AM05 run on trigonal FeNb2O9Pb3 (P-3m1, trigonal) finished: total magnetic moment per atom = 0.27 Bohr magnetons per atom